DFT results

## CoIrTi4 (space group P4/mmm)
DFT (r2SCAN) results
remark: the magnetic order is undecided
net magnetic moment μ: 0.0 μB/atom

## AgGa3Y4 (space group P21/m)
DFT (r2SCAN) results
crystallographic density Dx: 5.78 g/cm3
energy relative to the most stable decomposition products: 34 meV per atom
cohesion energy: 4.10 eV atom⁻¹
N(EF): 0.64 per eV per atom

## HfNa3O5Tb (space group P2/c)
DFT (r2SCAN) results
volume per atom: 13 Å³ per atom

## P5Ti2V3 (space group C2221)
r²SCAN+rVV10 results
maximum atomic magnetic moment μ_max: 1.39 μ_B
μ0M: 0.00 T
magnitude of the spin polarization at the Fermi level: 0.00 %

## La2O5SrZn (space group P4/mbm)
DFT (r2SCAN) results
volume per atom: 15 Å³ per atom

## Fe2O3 (space group Cmc21)
r²SCAN+U results
maximal altermagnetic spin-splitting energy: 0.17 eV
average AM spin splitting: 0.024 eV
energy by which the lowest altermagnetic ordering is favored over its best non-AM competitor: 4.6 meV per magnetic atom

## Au2CmBr5 (space group P-1)
r²SCAN+rVV10 results
volume per atom: 29 Å³ per atom

## Fe5P3Y (space group Pnma), double counting: fixed, bands: r2scan, kelvin: 600
r²SCAN+DMFT at 600 K with a fixed double counting results
magnetic-ion contribution to the states at the poorer edge of the DMFT gap (0 if there is no gap or a wide band sets it): 0.00 %

## FePd2Be3 (space group P4/mmm)
DFT (LDA) results
volume per atom: 10 Å³ per atom

## F6NbY (space group P312)
DFT (r2SCAN) results
net magnetic moment μ: 0.0 μB/atom

## TcAg2Zn (space group Fm-3m)
DFT (r2SCAN) results
volume per atom: 16 Å³ per atom

## Ag3GaO5Si (space group P21/c)
DFT (r2SCAN) results
volume per atom: 14 Å³ per atom